Compound	System	Functional	Bond length of the newly formed Cl–Zn bond in the product state [Å]
(110) surface of ZnF2	ligand transfer F* + CCl4 → Cl* + CFCl3, which hands Cl to a top Zn atom (originally bonded to 5 F), 1.65 nm² cell	r²SCAN+rVV10	2.54